DFT results

With HSE06, we obtain for beta-Mn-type Mo3Al2C a calculated energy gap of 0.00 eV. Measurements on Mo3Al2C (P4132) find a band gap of 0 eV (β-Mn type, a metal, no gap).

With r²SCAN, we obtain for TaW4 (I4/m, #87) a G of 136 GPa and a modulus of elasticity in tension of 354 GPa. As measured, Ta0.2W0.8 (alloy, Im-3m) has a Young's modulus of 321 GPa (polycrystal, powder metallurgy, read from smoothed curve).

Calculations on uzonite (As4S5) with r²SCAN+rVV10 yield a B_0 of 14 GPa.

With r²SCAN, we obtain for Mn5GeSi2 (Cmcm, #63) an average vacancy-set energy of 1.46 eV.

Calculations on Ag16Sn7WTe16Se8 (Pm) with r²SCAN+rVV10 yield a formation energy per atom of -0.12 eV per atom.

With r²SCAN, we obtain for the (010) surface of Hf3GaC (Cmcm) an energy of fluorine adsorption with the regularized-restored SCAN (r²SCAN) functional of -2.875 eV.

Calculations on Ca2Pt2Ge(11-1) surface (C2/c, #15) with LDA yield a work function of 3.37 eV.

Calculations on the (10-10) surface of Ti2IrGa3 (P63/mmc) (slab: large) with r²SCAN yield an energy of hydrogen adsorption with the regularized-restored SCAN (r²SCAN) functional of -0.84 eV, a r2SCAN-calculated adsorption energy E_ads for OH of -2.15 eV and a ΔE(H*) − ΔE(OH*) computed with r2SCAN of 1.31 eV.